DFT results

Within DFT (LDA), Ga2Ta3 (P4/mbm, tetragonal) is found to have a heat of formation of -0.34 eV per atom.
Within MACE-MPA-0 (machine-learned potential), Ti3CoSi4 (Pm, monoclinic) is found to have a heat of formation of -0.58 eV per atom.
Ba2LaTaO6 (Pmm2, orthorhombic) was studied in MACE-MPA-0 (machine-learned potential), where its heat of formation equals -3.15 eV per atom.
Within DFT-PBE, InGaAsP (P3m1, trigonal) is found to have a heat of formation of -0.28 eV per atom.
Sn4ZrSe9Te (P3m1, trigonal) was studied in vdW-DF-cx (remark: doubtful: it includes the strain energy of another functional's geometry), where its heat of formation equals -0.56 eV per atom.
Within WC, Mg2ZrSnO6 (P4/mmm, tetragonal) (remark: doubtful: it includes the strain energy of another functional's geometry) is found to have a heat of formation of -2.04 eV per atom.
Mg2HfPbO6 (Amm2, orthorhombic) was studied in DFT-PBEsol (remark: doubtful: it includes the strain energy of another functional's geometry), where its heat of formation equals -2.06 eV per atom.
LaYAl2O6 (I-42m, tetragonal) was studied in DFT (LDA) (remark: doubtful: it includes the strain energy of another functional's geometry), where its heat of formation equals -3.71 eV per atom.
Within SevenNet-l3i5 (machine-learned potential), spinel CuCo2Se4 is found to have a heat of formation of -0.33 eV per atom.
Within PET-OMat-S+D3(BJ) (machine-learned potential), Mg2PI (R3m, rhombohedral) is found to have a heat of formation of -0.68 eV per atom.
Nb4TaN5 (R-3m) was studied in DFT-r2SCAN (remark: doubtful: it includes the strain energy of another functional's geometry), where its heat of formation equals -1.11 eV per atom.
Within SevenNet-0 (machine-learned potential), RuCoPtNi (Pmmm, orthorhombic) is found to have a heat of formation of 0.04 eV per atom.
Within PET-OMAD-S (machine-learned potential), InGaAl6N8 (Pm) is found to have a heat of formation of -1.16 eV per atom.
PtNiCu3 (P3m1, trigonal) was studied in DFT-PBE (remark: doubtful: it includes the strain energy of another functional's geometry), where its heat of formation equals 0.16 eV per atom.
Ba2TiMoS6 (P-3m1, trigonal) was studied in DFT (LDA) (remark: doubtful: it includes the strain energy of another functional's geometry), where its heat of formation equals -1.61 eV per atom.
Hg3Zn5S8 (P3m1, trigonal) was studied in AM05, where its heat of formation equals -0.53 eV per atom.
Within PBEsol+D3, MgCdGa4O8 (F-43m, cubic) (remark: doubtful: it includes the strain energy of another functional's geometry) is found to have a heat of formation of -2.04 eV per atom.
Al2CoCu (P4/mmm, tetragonal) was studied in DFT-PBE (remark: doubtful: it includes the strain energy of another functional's geometry), where its heat of formation equals -0.41 eV per atom.
Within SevenNet-l3i5 (machine-learned potential), Hf2Nb2TaC5 (R3m) is found to have a heat of formation of -0.77 eV per atom.
Within DFT-PBEsol, NaSbP2 (Fd-3m) is found to have a heat of formation of 0.93 eV per atom.
SnHf2O6 (C2, monoclinic) was studied in DFT-PBEsol (remark: doubtful), where its heat of formation equals -2.56 eV per atom.
AlPN2 (Pmma) was studied in DFT (LDA) (remark: doubtful: it includes the strain energy of another functional's geometry), where its heat of formation equals -0.56 eV per atom.
Au2C (P42/mnm, tetragonal) was studied in PBEsol+D3(BJ) (remark: doubtful: it includes the strain energy of another functional's geometry), where its heat of formation equals 1.44 eV per atom.
Within PBE+U, NiVP2O8 (P21/m, monoclinic) is found to have a heat of formation of -2.41 eV per atom.
PbSnF2I2 (P4mm, tetragonal) was studied in DFT-r2SCAN, where its heat of formation equals -1.63 eV per atom.
Within vdW-DF-cx, Mo4SeS7 (Cm) (remark: doubtful: it includes the strain energy of another functional's geometry) is found to have a heat of formation of -1.01 eV per atom.
Li8Se3O (Pm-3m) was studied in DFT-r2SCAN, where its heat of formation equals -1.45 eV per atom.
Ni5Zn4Sn (P4/mmm, tetragonal) was studied in revTPSS (remark: doubtful: it includes the strain energy of another functional's geometry), where its heat of formation equals -0.22 eV per atom.
MnPdGe4 (I4/mcm, tetragonal) was studied in DFT-PBE, where its heat of formation equals -0.03 eV per atom.
Within r²SCAN+D3(BJ), CdIn2SnO6 (P-3m1, trigonal) is found to have a heat of formation of -1.59 eV per atom.
Within SCAN, Ca2RuNbO6 (I4/m, tetragonal) (remark: doubtful: it includes the strain energy of another functional's geometry) is found to have a heat of formation of -2.72 eV per atom.
AgLaI4 (Pmc21, orthorhombic) was studied in SCAN (remark: doubtful: it includes the strain energy of another functional's geometry), where its heat of formation equals -1.31 eV per atom.